formula, space group, system, functional, remark, result
RhSi, Pnma, "Mg migration by the vacancy mechanism, on Si's site, paired with a vacancy of Si, axes b < a < c, rich limits set by the pure elements or spontaneous vacancies, ignoring other compounds", PBEsol on r2SCAN geometries, the same calculation in r2SCAN missed its lab check; diffusion in real samples may be far faster, Rh-rich activation energy for diffusion via equilibrium vacancies 2.32 eV; Si-rich activation energy for diffusion via equilibrium vacancies 4.09 eV
IrSi, Pnma, "Au migration by the vacancy mechanism, on Si's site, paired with a vacancy of Si, axes b < a < c, rich limits set by the pure elements or spontaneous vacancies, ignoring other compounds", optB86b-vdW on r2SCAN geometries, the same calculation in r2SCAN missed its lab check; diffusion in real samples may be far faster, Ir-rich activation energy for diffusion via equilibrium vacancies 2.67 eV; Si-rich activation energy for diffusion via equilibrium vacancies 3.96 eV
TiC, Fm-3m, "Fe migration by the vacancy mechanism, on Ti's site, paired with a vacancy of Ti, rich limits set by the pure elements or spontaneous vacancies, ignoring other compounds", r2SCAN meta-GGA, this method missed its lab check; an upper bound; a lower path may be missing; diffusion in real samples may be far faster, Ti-rich activation energy for diffusion via equilibrium vacancies 10.63 eV; C-rich activation energy for diffusion via equilibrium vacancies 9.84 eV
osmium, "P6_3/mmc, no. 194", "In diffusion by exchange with a vacancy, substitutional on the Os site, paired with V_Os", PBEsol on r2SCAN geometries, the same calculation in r2SCAN missed its lab check on differences between solutes, "activation energy for diffusion including vacancy formation, thermal equilibrium vacancies 6.06 eV; diffusion activation energy at constant vacancy concentration 2.58 eV"
hafnium diboride, "P6/mmm, no. 191", "Ag diffusion by exchange with a vacancy, at a Hf lattice site with a paired Hf vacancy, rich limits bounded by the pure elements or by spontaneously forming vacancies, no competing compounds included", r2SCAN meta-GGA, this method missed its lab check; may not be converged with the cell's size; diffusion in real samples may be far faster, Hf-rich activation energy for diffusion via equilibrium vacancies 9.76 eV; B-rich activation energy for diffusion via equilibrium vacancies 6.55 eV